Q: What does r²SCAN give for K₃Mg₂PdF₉ in P-3m1?
A: The minimum Mg–F interatomic distance is 1.98 angstrom, the minimum Pd–F interatomic distance is 2.16 angstrom and the minimum K–F interatomic distance is 2.86 angstrom.

Q: What does r²SCAN give for Ba₃ScTi₂O₉ in P-3m1?
A: The minimum Ti–O interatomic distance is 1.92 angstrom, the minimum Sc–O interatomic distance is 2.11 angstrom and the minimum Ba–O interatomic distance is 2.85 angstrom.

Q: What does r²SCAN give for RuV₄S₈ in P6₃/mmc?
A: The minimum V–S interatomic distance is 2.32 angstrom and the minimum Ru–S interatomic distance is 2.37 angstrom.

Q: What does r²SCAN give for Y₁₆Mg₃Rh₄Al in R3m?
A: The minimum Y–Rh interatomic distance is 2.81 angstrom, the shortest Mg–Mg distance is 3.03 angstrom, the minimum Mg–Al interatomic distance is 3.06 angstrom, the minimum Y–Al interatomic distance is 3.23 angstrom and the minimum Y–Mg interatomic distance is 3.35 angstrom.

Q: What does r²SCAN+rVV10 give for CrB6H16 in P-1?
A: The minimum B–H interatomic distance is 1.19 angstrom and the minimum Cr–H interatomic distance is 1.82 angstrom.

Q: What does r²SCAN give for Nb₂Ni₃Si in R-3m?
A: The minimum Ni–Si interatomic distance is 2.37 angstrom and the minimum Nb–Ni interatomic distance is 2.78 angstrom.

Task: estimate the r²SCAN result for Na2YbWO4(PO4) in Ibca.
Answer: minimum P–O interatomic distance 1.53 angstrom, minimum W–O interatomic distance 1.77 angstrom, minimum Yb–O interatomic distance 2.24 angstrom and minimum Na–O interatomic distance 2.27 angstrom

Q: What does r²SCAN give for Ca₂IrCu₃ in R-3m?
A: The shortest Cu–Cu distance is 2.56 angstrom, the minimum Ir–Cu interatomic distance is 2.66 angstrom and the minimum Ca–Ir interatomic distance is 3.01 angstrom.

Task: estimate the r²SCAN result for CsLaP₄O₁₂ in P2₁.
Answer: minimum P–O interatomic distance 1.48 angstrom, minimum La–O interatomic distance 2.43 angstrom and minimum Cs–O interatomic distance 3.05 angstrom

Q: What does r²SCAN give for Na₆SbO₅I in F-43m?
A: The minimum Sb–O interatomic distance is 1.88 angstrom, the minimum Na–O interatomic distance is 2.29 angstrom and the minimum Na–I interatomic distance is 3.47 angstrom.

Task: estimate the r²SCAN result for MgRh₂Zn₆ in C2/m.
Answer: shortest Zn–Zn distance 2.58 angstrom, minimum Rh–Zn interatomic distance 2.62 angstrom and minimum Mg–Rh interatomic distance 2.65 angstrom

Task: estimate the r²SCAN result for Ba₂LaPt in P4/nmm.
Answer: minimum La–Pt interatomic distance 2.92 angstrom, minimum Ba–Pt interatomic distance 3.11 angstrom and shortest Ba–Ba distance 4.26 angstrom

Task: estimate the r²SCAN result for Rb₂KMgF₆ in I4/m.
Answer: minimum Mg–F interatomic distance 1.96 angstrom, minimum K–F interatomic distance 2.54 angstrom and minimum Rb–F interatomic distance 2.88 angstrom

Task: estimate the r²SCAN+rVV10 result for In₂BiAs in I-42d.
Answer: minimum In–As interatomic distance 2.65 angstrom and minimum In–Bi interatomic distance 2.89 angstrom

Task: estimate the r²SCAN result for FePd5Ga2 in Pbam.
Answer: minimum Fe–Pd interatomic distance 2.56 angstrom and minimum Pd–Ga interatomic distance 2.60 angstrom

Task: estimate the r²SCAN+U+rVV10 result for MnInCl₃ in C2/m.
Answer: minimum Mn–Cl interatomic distance 2.46 angstrom and minimum In–Cl interatomic distance 2.99 angstrom

Task: estimate the r²SCAN result for Ba₂CaAg₂CuF₁₄ in C2/c.
Answer: minimum Cu–F interatomic distance 1.88 angstrom, minimum Ag–F interatomic distance 2.05 angstrom, minimum Ca–F interatomic distance 2.28 angstrom and minimum Ba–F interatomic distance 2.58 angstrom

Q: What does r²SCAN give for Y₁₀Ge₃Te₃ in P-62m?
A: The minimum Y–Ge interatomic distance is 2.97 angstrom, the minimum Y–Te interatomic distance is 3.00 angstrom and the shortest Y–Y distance is 3.03 angstrom.

Task: estimate the r²SCAN+U+rVV10 result for MoC₃OS₂Cl₇ in Pc.
Answer: shortest C–C distance 1.39 angstrom, minimum Mo–O interatomic distance 1.65 angstrom, minimum C–Cl interatomic distance 1.68 angstrom, minimum C–S interatomic distance 1.70 angstrom and minimum Mo–Cl interatomic distance 2.35 angstrom

Task: estimate the r²SCAN result for Yb₄Mn₂Sn₅ in C2/m.
Answer: minimum Mn–Sn interatomic distance 2.74 angstrom, shortest Sn–Sn distance 2.83 angstrom and minimum Yb–Sn interatomic distance 3.13 angstrom

Q: What does r²SCAN give for BiZrSi2O8 in I-4m2?
A: The minimum Si–O interatomic distance is 1.63 angstrom, the minimum Zr–O interatomic distance is 2.17 angstrom and the minimum Bi–O interatomic distance is 2.24 angstrom.

Task: estimate the r²SCAN result for Mo3Fe8Ir in P3m1.
Answer: shortest Fe–Fe distance 2.36 angstrom, minimum Fe–Ir interatomic distance 2.75 angstrom and minimum Mo–Fe interatomic distance 2.77 angstrom

Task: estimate the r²SCAN result for TiW₄Si₁₀ in I4/mmm.
Answer: shortest Si–Si distance 2.59 angstrom, minimum W–Si interatomic distance 2.60 angstrom and minimum Ti–Si interatomic distance 2.65 angstrom

Q: What does r²SCAN+U give for LiLa₂Fe₂Po₂O₁₂ in P3?
A: The minimum Fe–O interatomic distance is 1.96 angstrom, the minimum Li–O interatomic distance is 2.00 angstrom, the minimum Po–O interatomic distance is 2.03 angstrom and the minimum La–O interatomic distance is 2.39 angstrom.